monoclinic Mg2NiH4: theory against experiment

Density
- calculated, r2SCAN+rVV10: 2.8 g/cm³
- calculated, r2SCAN meta-GGA: 2.77 g/cm³
- experiment: 2.72 g/cm³
- experiment: 2.685 g/cm³

Band gap
- calculated, GW (G0W0@r2SCAN): 2.50 eV
- calculated, an optimally tuned hybrid: 2.51 eV
- calculated, HSE06 hybrid DFT: 2.50 eV
- calculated, r2SCAN meta-GGA: 1.91 eV
- calculated, r2SCAN+rVV10: 1.86 eV
- calculated, DD-r2SCANH: 2.83 eV
- experiment: 1.68 eV (low-temperature monoclinic, powder, resistivity and reflection)

Debye temperature
- calculated, r2SCAN meta-GGA: 594 K
- experiment: 520 K (Ni-site Debye temperature only, from gamma-ray scattering, nuclear resonant photon scattering)